Computed values

When ordered Mg0.5Cd0.5S (P3m1) is calculated with DFT-LDA, the volume is 22.9 Å³/atom.

When Ir11Ni (P-6m2) is calculated with optB88-vdW, the volume is 14.5 Å³/atom.

We ran GGA-PBE on Ga2AlIn3N6 (P31m) and found that its volume is 13.8 Å³/atom.

We ran GGA-PBEsol on ZrSi3O8 (Fmm2) (-1.5% biaxial strain in the (100) plane) and found that its volume is 20.3 Å³/atom.